- SrYCu2 (Amm2, #38): DFT (r2SCAN) mean atoms-in-molecules (AIM) charge on Sr 1.24 e, mean atoms-in-molecules (AIM) charge on Y 1.33 e, mean atoms-in-molecules (AIM) charge on Cu -1.29 e
- LiMnP (P4/nmm, #129): DFT (r2SCAN) mean atoms-in-molecules (AIM) charge on Li 0.89 e, mean atoms-in-molecules (AIM) charge on Mn 0.72 e, mean atoms-in-molecules (AIM) charge on P -1.60 e